DFT results

[r²SCAN+SOC] trigonal Ga₂Al₆N₇P (P3m1, trigonal), neutral aluminum-site vacancy (site 5 of 6), 48-atom simulation cell, with respect to the elemental phases (remark: doubtful: it includes the strain energy of another functional's geometry): formation energy = 1.53 eV
[DFT (LDA)] trigonal In₂Al₂NP₃ (P3m1, trigonal), neutral indium-site vacancy (next to 3 N and 1 P), 32-atom simulation cell, with respect to the elemental phases (remark: doubtful: it includes the strain energy of another functional's geometry): formation energy = 4.68 eV
[OFR2] MgPt2 (I41/amd), neutral Pt vacancy (next to 6 Mg and 6 Pt), 24-atom cell, Mg-rich (remark: doubtful: it includes the strain energy of another functional's geometry): formation energy = 1.15 eV
[DFT (r2SCAN)] cubic Fe₂AlSi (Pm3̄m, cubic), neutral iron-site vacancy, 32-atom simulation cell, with respect to the elemental phases: formation energy = 0.46 eV
[r²SCAN+D3(BJ)] Ba5Bi3O (Fmmm), neutral Bi vacancy (site 3 of 3), 36-atom cell, from the pure elements: formation energy = 2.08 eV
[DFT (r2SCAN)] orthorhombic Sr₂CdAs₂ (Cmc2₁, orthorhombic), neutral cadmium-site vacancy, 30-atom simulation cell, with respect to the elemental phases: formation energy = 2.46 eV
[DFT-PBEsol] cubic V₆WGe (Pm3̄, cubic), neutral germanium-on-vanadium antisite defect, 32-atom simulation cell, with respect to the elemental phases: formation energy = 0.44 eV
[DFT-PBEsol] InGa2N2As (P3m1), neutral In-on-As antisite, 24-atom cell, from the pure elements: formation energy = 1.30 eV
[SevenNet-0 (machine-learned potential)] Ga6Al2NP7 (Cm), neutral Al interstitial, 48-atom cell, from the pure elements: formation energy = 1.55 eV
[DFT (r2SCAN)] trigonal Ba₆GaSb₂ (P31m, trigonal), neutral boron in an interstitial position, 27-atom simulation cell, with respect to the elemental phases: formation energy = 0.68 eV
[DFT (r2SCAN)] MgScZr2 (Pmm2), neutral Zr vacancy (next to 2 Mg, 4 Sc and 6 Zr), 32-atom cell, from the pure elements: formation energy = 2.44 eV
[r²SCAN+D3(BJ)] orthorhombic YSc₆GaN₈ (Pmm2, orthorhombic), neutral scandium-site vacancy (site 5 of 6), 32-atom simulation cell, with respect to the elemental phases (remark: doubtful: it includes the strain energy of another functional's geometry): formation energy = 10.18 eV
[DFT (r2SCAN)] K3InBr4 (I4/mmm), neutral Br vacancy (next to 1 In and 5 K), 32-atom cell, from the pure elements: formation energy = 4.07 eV
[BEEF-vdW] trigonal AgSbTe₂ (P3̄m1, trigonal), neutral tellurium-site vacancy (next to 3 Ag and 3 Sb), 36-atom simulation cell, with respect to the elemental phases (remark: doubtful: it includes the strain energy of another functional's geometry): formation energy = -0.05 eV
[DFT (r2SCAN)] tetragonal CaPt₂Ga₂ (P4/nmm, tetragonal), neutral gallium-on-calcium antisite defect, 30-atom simulation cell, with respect to the elemental phases: formation energy = 2.75 eV
[r²SCAN+rVV10] CaCoTeO6 (P312), neutral Li interstitial, 27-atom cell, from the pure elements (remark: doubtful: the run may have ended in a false, metastable or unconverged electronic or spin state): formation energy = -3.91 eV
[DFT (LDA)] rhombohedral Sr₂AuAl (R3m, rhombohedral), neutral strontium-site vacancy (site 2 of 2), 52-atom simulation cell, with respect to the elemental phases (remark: doubtful: it includes the strain energy of another functional's geometry): formation energy = 2.26 eV
[DFT (LDA)] La2YScO6 (Pm), neutral La vacancy (site 2 of 2), 30-atom cell, from the pure elements (remark: doubtful: it includes the strain energy of another functional's geometry): formation energy = 11.30 eV
[DFT (r2SCAN)] BaTi4S8 (R-3m), neutral O interstitial, 26-atom cell, from the pure elements: formation energy = -0.72 eV
[DFT (LDA)] trigonal Ga₅AlAs₃Sb₃ (P3m1, trigonal), neutral aluminum-on-antimony antisite defect (next to 1 Al and 3 Ga), 48-atom simulation cell, with respect to the elemental phases (remark: doubtful: it includes the strain energy of another functional's geometry): formation energy = 1.31 eV
[DFT-PBEsol] Sc4Rh5In (P4/mmm), neutral Rh vacancy (next to 6 Rh and 8 Sc), 40-atom cell, from the pure elements: formation energy = 2.59 eV
[DFT (r2SCAN)] tetragonal Ag₄Cu₃ (I4mm, tetragonal), neutral copper-site vacancy (site 2 of 3), supercell of 35 atoms, under silver-rich conditions: formation energy = 0.62 eV
[SevenNet-0 (machine-learned potential)] cubic Sc₃Ga (Pm3̄m, cubic), neutral carbon in an interstitial position, supercell of 32 atoms, under scandium-rich conditions: formation energy = -2.17 eV
[SevenNet-l3i5 (machine-learned potential)] monoclinic CdZnIn₄O₈ (C2/m, monoclinic), neutral lithium in an interstitial position, 28-atom simulation cell, with respect to the elemental phases: formation energy = -1.13 eV
[DFT (LDA)] trigonal In₆Ga₂Se₇S (P3m1, trigonal), neutral sulfur-on-gallium antisite defect (next to 1 In and 3 S), 48-atom simulation cell, with respect to the elemental phases (remark: doubtful: it includes the strain energy of another functional's geometry): formation energy = 1.47 eV
[MACE-MPA-0 (machine-learned potential)] CrPd5Te (P4/mmm), neutral Te vacancy, 28-atom cell, from the pure elements (remark: not the ground state): formation energy = 2.35 eV
[revTPSS] monoclinic AlB₅P₅As (Pm, monoclinic), neutral phosphorus-site vacancy (site 3 of 5), 24-atom simulation cell, with respect to the elemental phases (remark: doubtful: it includes the strain energy of another functional's geometry): formation energy = 3.67 eV
[hybrid DFT (HSE06)] monoclinic ordered Sn₀.₂Ge₀.₆Si₀.₂ (Cm, monoclinic), neutral silicon-site vacancy (site 2 of 2), 30-atom simulation cell, with respect to the elemental phases (remark: doubtful: it includes the strain energy of another functional's geometry): formation energy = 3.03 eV
[MACE-MPA-0 (machine-learned potential)] CeIrAlH2 (P63/mmc), neutral C interstitial, 30-atom cell, from the pure elements: formation energy = 1.47 eV
[OFR2] triclinic CdHg₂ZnTe₄ (P1, triclinic), neutral tellurium interstitial, 32-atom simulation cell, with respect to the elemental phases (remark: doubtful: it includes the strain energy of another functional's geometry): formation energy = 1.20 eV
[DFT-PBEsol] tetragonal La₂RhNiB₂N₂ (P4̄m2, tetragonal), neutral nickel-site vacancy, 32-atom simulation cell, with respect to the elemental phases: formation energy = 2.27 eV
[DFT-PBEsol] Zr3AlCN (P-3m1), neutral C vacancy, 36-atom cell, from the pure elements: formation energy = 2.50 eV